{"formula": "gaseous Mo(MeCp)(CO)2⁺", "case": "triplet, cation of: dicarbonyl(methylcyclopentadienyl)molybdenum", "xc": "ωB97X-D3(BJ)", "remark": "a ground state's spin is unsure", "shortest central atom–ligand distance d(Mo–C) [Å]": 2.058, "center-to-ligand d_max(Mo–C) [Å]": 2.331, "C-Mo-C bond angle [°]": 91, "C-Mo-MeCp angle [degrees]": 116}
{"formula": "gaseous MoPhF5⁺", "case": "doublet, rearranged, cation of: pentafluoro(phenyl)molybdenum", "xc": "ωB97X-D3(BJ)", "d_min(Mo–C) [Å]": 3.182, "d_min(Mo–F) [Å]": 1.772}